Formula; System; Theory; Remark; Harmonic wavenumber (intensity-weighted mean) [cm-1]
α-cristobalite SiO2(101) with 4.9 Si-CH3 per nm²; band of the umbrella of CH3 bonded to Si (8 modes per cell), A_cell = 1.6 nm²; rev-vdW-DF2; such values missed their lab check in r2SCAN+rVV10; 1251